Computed values

Q: What does HSE06 hybrid DFT give for the point defect As_O in HfZrO4 (hafnium zirconium oxide) [Cmmm, #65] (Wyckoff site 4g with 1 Hf and 2 Zr neighbors at an average distance of 2.10 Å)?
A: The nearest-neighbor As-O distance (charge state +7) is 1.70 Å and the As off-site displacement, q = +7 is 1.90 Å.